Calculated properties

Sr3Rh4Ge4 (space group Immm); r2SCAN; Bader partial charge averaged over Sr sites 1.39 e; Bader partial charge averaged over Rh sites -0.80 e; Bader partial charge averaged over Ge sites -0.24 e
SrPdPt2Si2 (space group P-3m1); r2SCAN; Bader partial charge averaged over Sr sites 1.45 e; Bader partial charge averaged over Pd sites -0.14 e; Bader partial charge averaged over Pt sites -1.57 e; Bader partial charge averaged over Si sites 0.92 e